Calculated properties

| crystal | symmetry | theory | density of states within about 0.4 eV of the Fermi level [states/eV per atom] |
|---|---|---|---|
| V₃W₄C₂N₅ | P3m1 | r2SCAN meta-GGA | 0.301 |